r2SCAN+rVV10 predicts that a shorted metal-ferroelectric-metal structure of Pca2_1 HfO2(001) with Ti-terminated TiN(111) as top and bottom electrodes (8 cation planes thick, rock-salt TiN strained to fit the film, abrupt single-domain model, polarization counted from cubic fluorite, with 1/2 O added for each outermost cation at its top interface, polarized toward the top interface) (remark: not checked against measurements) has an out-of-plane zero-field polarization of the structure in the film's middle (counted from cubic fluorite) of 52.3 μC/cm², an electric displacement field in the film's middle of 51.7 μC/cm², an out-of-plane strain in the film's middle (relative to the bulk at the same in-plane lattice) of 0.0 % and a mean out-of-plane polar cation-anion offset in the bulk of 0.29 Å.